Simulation summary

## Ti6Ir2In (C2/m)
r2SCAN meta-GGA results
calculated band gap in the presence of spin-orbit coupling: 0.00 eV

## ScNiPtGa (P-6m2)
r2SCAN meta-GGA results
calculated band gap in the presence of spin-orbit coupling: 0.00 eV

## Mg2PtZn (Cmcm)
r2SCAN meta-GGA results
calculated band gap in the presence of spin-orbit coupling: 0.00 eV

## MnPt6Sb (P4/mmm)
r2SCAN meta-GGA results
calculated band gap in the presence of spin-orbit coupling: 0.00 eV

## Sc5SbAs4 (I4/m)
HSE06 hybrid DFT results
calculated band gap in the presence of spin-orbit coupling: 0.00 eV

## Y6SnGe2S3 (C2/m)
HSE06 hybrid DFT results
calculated band gap in the presence of spin-orbit coupling: 0.00 eV

## LiAc2RhO6 (C2/m)
r2SCAN meta-GGA results
calculated band gap in the presence of spin-orbit coupling: 0.00 eV

## HfTi2Pd (P4mm)
r2SCAN meta-GGA results
calculated band gap in the presence of spin-orbit coupling: 0.00 eV

## Pd5Au7 (C2/m)
r2SCAN meta-GGA results
calculated band gap in the presence of spin-orbit coupling: 0.00 eV

## Y2NiIr (P21/m)
r2SCAN meta-GGA results
calculated band gap in the presence of spin-orbit coupling: 0.00 eV

## Ba3BiZr2O9 (P-3m1)
r2SCAN meta-GGA results
calculated band gap in the presence of spin-orbit coupling: 0.00 eV

## Pt5PbSi (P4/mmm)
HSE06 hybrid DFT results
calculated band gap in the presence of spin-orbit coupling: 0.00 eV

## Rb2Hg7 (P-3m1)
r2SCAN meta-GGA results
calculated band gap in the presence of spin-orbit coupling: 0.00 eV

## Cu2AuGa (I-4m2)
r2SCAN meta-GGA results
calculated band gap in the presence of spin-orbit coupling: 0.00 eV

## LiLa2Te4 (P21/m)
HSE06 hybrid DFT results
calculated band gap in the presence of spin-orbit coupling: 0.00 eV

## BaIrGeBi (P4/nmm)
HSE06 hybrid DFT results
calculated band gap in the presence of spin-orbit coupling: 0.00 eV

## Ce4UO10 (I4/m)
r2SCAN+U results
calculated band gap in the presence of spin-orbit coupling: 0.00 eV

## Pu2BrCl4 (R-3m)
r2SCAN+rVV10 results
calculated band gap in the presence of spin-orbit coupling: 0.00 eV

## Ca2PtAlO6 (P21/c)
r2SCAN meta-GGA results
calculated band gap in the presence of spin-orbit coupling: 0.00 eV

## Ba3Bi4 (Cmcm)
r2SCAN+rVV10 results
calculated band gap in the presence of spin-orbit coupling: 0.00 eV

## La7Pt5In6Ge3 (P-6)
r2SCAN meta-GGA results
calculated band gap in the presence of spin-orbit coupling: 0.00 eV

## LaPt4Bi (F-43m)
HSE06 hybrid DFT results
calculated band gap in the presence of spin-orbit coupling: 0.00 eV

## CeIr2Zn20 (Fd-3m)
r2SCAN meta-GGA results
calculated band gap in the presence of spin-orbit coupling: 0.00 eV

## testibiopalladite (PdSbTe)
HSE06 hybrid DFT results
calculated band gap in the presence of spin-orbit coupling: 0.00 eV
measured: PdSbTe (cobaltite type): band gap = 0 eV (a metal, no gap)